## SiO<sub>2</sub>(101) (α-cristobalite, 4.9 single silanols/nm²), band of the bend of OH bonded to Hf and Si (mixed with the Si-O stretch of OH bonded to Si; bend of OH bonded to Si; the higher in wavenumber of 2 such; 2 modes per cell) at the reacting site before the step Hf-O-H* + InMe3 → Hf-O-InMe2* + CH4 (earlier: HfCl4 binds at O-H and loses Cl as HCl, then H2O replaces the grafted group's Cl with OH, releasing HCl (three times)), supercell cross-section 1.6 nm²
PBEsol results
remark: not checked against measurements
I<sub>IR</sub> per cell (E ⊥ surface): 230 km/mol